Simulation summary

| compound | case | theory | remark | result |
|---|---|---|---|---|
| Cu-site Zr in amorphous Cu50Ta50 | avg. over sites | DFT (r2SCAN) | not checked against measurements; a learned potential made the glass; only 2 sites gave a value | substitution energy (against bulk Zr and bulk Cu) 0.69 eV |
| W-substituted Ti5Si3(0001) (one Si replaced in the terminating Si/Ti plane) | - | RPBE on rescaled rev-vdW-DF2 geometries | the same calculation in rev-vdW-DF2 missed its lab check on pure metals | substitution energy (W taken from solid W, Si returned to solid Si) 3.06 eV |
| Pd-doped Nb(110) (one substitutional Pd in the topmost layer) | - | RPBE on rescaled rev-vdW-DF2 geometries | the same calculation in rev-vdW-DF2 missed its lab check on pure metals | substitution energy (Pd taken from solid Pd, Nb returned to solid Nb) -1.10 eV; segregation energy (from the like site 4.6 Å deep, negative if this site is favored) -0.28 eV |
| Mn-for-Ti substitution at one site 0.2 Å below the TiN(100) surface | - | rev-vdW-DF2 | this method missed its lab check on pure metals | substitution energy (Mn taken from a free Mn atom, Ti returned to solid Ti) -0.83 eV; segregation energy (from the like site 4.2 Å deep, negative if this site is favored) -0.35 eV |
| Ta in place of one Ni atom 3.4 Å below the ferromagnetic Ni(100) surface | - | rev-vdW-DF2 | this method missed its lab check on pure metals | substitution energy (Ta taken from solid Ta, Ni returned to ferromagnetic solid Ni) -1.00 eV; segregation energy (from the like site 5.2 Å deep, negative if this site is favored) 0.01 eV |
| Si-terminated C49-TiSi2(021) surface with one Si atom 5.1 Å below it replaced by Ru | axes labelled so that a < c < b | BEEF-vdW on rescaled rev-vdW-DF2 geometries | the same calculation in rev-vdW-DF2 missed its lab check on pure metals; the real surface would probably be partly covered by its own adatoms | substitution energy (Ru taken from solid Ru, Si returned to solid Si) 0.77 eV |
| Al-terminated NiAl(100) slab with As substituted at one Al site 5.7 Å below the surface | - | BEEF-vdW on rescaled rev-vdW-DF2 geometries | the same calculation in rev-vdW-DF2 missed its lab check on pure metals; the clean slab may be magnetic; run without spin, though it may be magnetic | substitution energy (As taken from gaseous AsH3 minus 3/2 H2, Al returned to solid Al) 1.07 eV |
| Sb_Ta defect at a depth of 3.3 Å in N-terminated ε-TaN(10-11) | - | BEEF-vdW on rescaled rev-vdW-DF2 geometries | the same calculation in rev-vdW-DF2 missed its lab check on pure metals | substitution energy (Sb taken from gaseous SbH3 minus 3/2 H2, Ta returned to solid Ta) 3.40 eV |
| S-substituted CoSi2(110) (one Co replaced in the terminating Co/Si plane) | sulfur relaxes away from the ideal site | rev-vdW-DF2 | this method missed its lab check on pure metals | substitution energy (S taken from gaseous H2S minus H2, Co returned to ferromagnetic solid Co) -0.22 eV; segregation energy (from the like site 3.8 Å deep, negative if this site is favored) -2.12 eV |
| H substituting for one Si atom at a depth of 4.4 Å in Si-terminated tetragonal MoSi2(112) | H displaced to one side of the vacant site, energy includes forming the vacancy | r²SCAN+rVV10 on rescaled rev-vdW-DF2 geometries | the same calculation in rev-vdW-DF2 missed its lab check on pure metals | substitution energy (H taken from gaseous ½ H2, Si returned to solid Si) 2.43 eV |
| one Zr atom filling a monovacancy 4.1 Å beneath the Cu(111) surface | - | rev-vdW-DF2 | this method missed its lab check on pure metals | substitution energy (Zr taken from solid Zr, Cu returned to solid Cu) 0.47 eV |
| Sc substituting for one Si atom at a depth of 2.5 Å in Si-terminated tetragonal WSi2(112) | - | RPBE on rescaled rev-vdW-DF2 geometries | the same calculation in rev-vdW-DF2 missed its lab check on pure metals | substitution energy (Sc taken from solid Sc, Si returned to solid Si) 0.92 eV; segregation energy (from the like site 4.4 Å deep, negative if this site is favored) -0.21 eV |